potassium lithium aluminum hydride (K₂LiAlH₆) in Fm3̄m, -0.8% biaxial strain parallel to (001) / GGA-PBEsol / static dielectric constant ε_0: 9
alpha-trisilicon tetranitride / r2SCAN meta-GGA / static dielectric constant ε_0: 8 [expt.: static permittivity 7.68 (α, CVD, at 35 GHz, density 3.15 g/cm3)]